DFT results

formula; case; method; (3+/2+) defect level above the top of the valence band [eV]; (3+/2+) defect level below the bottom of the conduction band [eV]; acceptor ionization energy (0/-) [eV]; (0/-) defect level below the bottom of the conduction band [eV]
A-type yttrium oxide; N-for-O substitution, at (0, 0, 0), Wyckoff 1a; r²SCAN with HSE06 band edges; 0.98; 4.77; 2.07; 3.68